- tetragonal AlCo₂SbTa₂(1 1 0) surface (I4̄2d, No. 122), d_slab = 8.2 Å: r²SCAN+rVV10 work function 4.40 eV
- MgPdGa, (10-10) film, about 8 Å thick (on the ordered crystal's own axes), with Al for the outermost Ga: PBEsol work function 4.30 eV
- monoclinic Ge₂Sb₃ScTe₈ (Cm, No. 8), two-dimensional structure, thickness of 2 layers: r2SCAN (remark: doubtful) work function 4.52 eV
- tetragonal BCo₂(1 0 0) surface (I4/mcm, No. 140), d_slab = 7.4 Å: HSE06 (remark: doubtful) work function 3.54 eV
- Y2ScZn (P4mm), (110) surface, 9.7 Å film: r²SCAN+SOC work function 3.08 eV
- rutile-type IrO₂(1 0 0) surface, d_slab = 6.7 Å: PBEsol (remark: doubtful: the cells may differ in a second way, such as a distortion that only some of them made, so their differences needn't come from the stated change) work function 6.25 eV
- Ir₃Rh, film with its surfaces parallel to the (111) planes, about 9 Å thick, with iron in place of the outermost rhodium: PBEsol work function 5.51 eV
- TaSn3S4Se4 (Pm), sheet, 2 layers: HSE06+D3(BJ) (remark: doubtful) work function 5.46 eV
- orthorhombic C₅Mo₂Si₃(0 1 0) surface (Imm2, No. 44), d_slab = 7.6 Å: r²SCAN+SOC work function 5.12 eV
- cubic AlMn(1 1 0) surface (Pm3̄m, No. 221), d_slab = 10.3 Å: r2SCAN work function 4.46 eV
- CoPt2O6 (P-31m), (10-11) surface, 12.0 Å film: r2SCAN work function 6.45 eV
- hexagonal BaGaPd₂(101̄0) surface (P6₃/mmc, No. 194), d_slab = 7.6 Å: r²SCAN+SOC work function 3.04 eV
- Sc2Ni2Zn, (010) film, about 8 Å thick (on the ordered crystal's own axes): PBEsol work function 4.01 eV
- trigonal Al₄MgY(101̄0) surface (P3̄m1, No. 164), d_slab = 4.8 Å: HSE06 work function 3.55 eV
- orthorhombic MoN₃Ta₂(0 1 0) surface (Pmc2₁, No. 26), d_slab = 8.9 Å: PBEsol work function 4.82 eV
- tetragonal AsPtSr(1 0 0) surface (I4₁md, No. 109), d_slab = 12.8 Å: LDA work function 2.98 eV
- tetragonal Nb₈Ni(1 0 0) surface (I4/mmm, No. 139), d_slab = 19.1 Å: r²SCAN+rVV10 work function 3.74 eV
- SeTa₂Te₂, neutral missing tellurium atom (V(Te)) (site 1 of 2) in a sheet, 30-atom simulation cell: LDA work function 4.98 eV
- B₂La₃N₄, film with its surfaces parallel to the (100) planes, about 7 Å thick, with cerium in place of the outermost lanthanum: PBEsol+D3(BJ) work function 2.83 eV
- rhombohedral Ir₆Ta₇(101̄1) surface (R3̄m, No. 166), d_slab = 13.4 Å: PBEsol work function 4.62 eV
- HfTaNb2S8, Se substituting for S (next to 2 Nb and 1 Ta) in a sheet, 1 in 24: r2SCAN work function 5.59 eV
- VMo (P4/nmm), (100) surface, 12.2 Å film: HSE06 work function 3.86 eV
- orthorhombic Ag₂In(0 1 0) surface (Pnma, No. 62), d_slab = 4.2 Å: HISS work function 4.19 eV
- orthorhombic BGaMn(1 1 0) surface (Cmmm, No. 65), d_slab = 5.5 Å: PBEsol work function 4.57 eV
- trigonal Pt₃Si₆Ti(112̄0) surface (P3m1, No. 156), d_slab = 7.6 Å: v2-sregTM work function 4.82 eV
- Ti5Te4 (I4/m), (101) surface, 3.4 Å film: LDA work function 4.47 eV
- orthorhombic NiPY₂(1 1 0) surface (Amm2, No. 38), d_slab = 8.3 Å: PBEsol work function 3.20 eV
- monoclinic Sb₅SeY₆(0 1 0) surface (C2/m, No. 12), d_slab = 12.8 Å: r²SCAN+SOC work function 3.86 eV
- orthorhombic AgIn₅(0 1 0) surface (Cmmm, No. 65), d_slab = 13.1 Å: r²SCAN+D3(BJ) work function 4.25 eV
- tetragonal CoPRh(1 0 0) surface (P4/nmm, No. 129), d_slab = 3.5 Å: HSE06 (remark: doubtful) work function 4.69 eV
- TiAl3, (111) film, about 9 Å thick, with Rh for the outermost Al: v2-sregTM work function 4.38 eV
- cubic AlIrLiNb(1 1 0) surface (F4̄3m, No. 216), d_slab = 6.5 Å: r²SCAN+SOC work function 3.67 eV